Calculated properties

compound	space group	case	functional	result
TiZrHf<sub>2</sub>O<sub>8</sub>	I-42m, No. 121	-	DFT (PBEsol)	unit-cell edge length a 5.006 Å; lattice parameter c 10.35 Å; crystal density 7.994 g cm⁻³; ⟨d<sub>NN</sub>⟩ 1.975 Å
Ga<sub>4</sub>PAs<sub>2</sub>Sb	Pm, No. 6	(001)-plane biaxial strain: -3.6%	PET-MAD-S 1.6 (machine-learned potential)	E(ε) − E(0) 27.69 meV per atom; mean in-plane stress σ<sub>∥</sub> (positive = tensile) -5.430 GPa
Al<sub>2</sub>BiLaO<sub>6</sub>	P4<sub>2</sub>/mcm, No. 132	-	r2SCAN meta-GGA	cell volume per atom 10.8 Å3/atom
AlYO<sub>3</sub>	R-3c, No. 167	(0001)-plane biaxial strain: +1%, cell clamped out of plane	HSE06@PBE	calculated E<sub>g</sub>^dir 6.994 eV
AlBNP	P3m1, No. 156	-	DFT (PBEsol)	crystal density 3.006 g cm⁻³; ⟨d<sub>NN</sub>⟩ 1.766 Å; unit-cell edge length a 3.155 Å; lattice parameter c 5.305 Å; ⟨d⟩ from the Al site to its 3 NNs 1.905 Å
LaH2F	P4/mmm	-	revTPSS	conduction-band effective mass 0.95 m_e
FeMnAs	P-62m, No. 189	(10-10)-plane biaxial strain: -0.75%	DFT (PBE)	magnetic moment 1.48 μ_B/atom
Fe<sub>3</sub>SO<sub>6</sub>	R3, No. 146	-	DFT-LDA	formation energy per atom -1.25 eV atom⁻¹